Formula, Space group, Case, Method, Remark, Result
Ga-for-As substitution near the interface of pseudomorphic In₀.₅Ga₀.₅As on InP(001), -, "at a depth of 3.8 Å in the In₀.₅Ga₀.₅As from interface 1, with 2 Ga + 2 In as nearest neighbors", hybrid DFT (HSE06), one site in one model; one charge is only metastable; this method missed its lab check, "vertical trap level above E_V of In₀.₅Ga₀.₅As, charge state +2 → +1 -0.08 eV; energy gained by relaxing the defect in charge state +1 from the geometry of charge state +2 0.20 eV; offset ΔQ of the potential energy minima in the configuration coordinate diagram, +2/+1 3.5 amu^½ Å"
α-Al₂O₃, R3̄c, "Nb replacing Al (Nb_{Al}), charge -1, spin 3/2, about C3 symmetry, nucleus: Al with 6 O at 1.87 to 1.98 Å, 2.68 Å from the atom with the most spin", r2SCAN on HSE06 geometries, -, ²⁷Al nuclear quadrupole coupling constant (NQCC) 1.71 MHz; atomic spin population (Voronoi partitioning) 0.015 electrons
hydroxylated (0001) surface of wurtzite ZnO with 5.6 bridging OH groups per nm², -, "Si atom (bonded to 3 H and Si, and to O of the surface) of intact adsorbed Si2H6, adsorption density 0.92 nm⁻²", PBEsol ΔSCF on r2SCAN+rVV10 geometries, "not checked against measurements; the slab has an unscreened polarization field; at best metastable, as a reacted form is lower; a bond of the surface opens", Si 2p3/2 BE shift (reference: Si attached to Si and 3 H in Si₂H₆ vapor) -2.52 eV
Pca2_1 ZrO₂ (011) slab in vacuum (8 cation layers), -, "polarization along c, per 38 Å² cell: 3 H₂O on each side, 1 H⁺ removed from the positive side and added to the negative side", r2SCAN+rVV10, not checked against measurements, average cation–OH bond length for 3-fold coordinated OH on the positive polar surface 2.28 Å; mean Bader charge on OH bonded to 3 cations at the positive polar face -0.70 e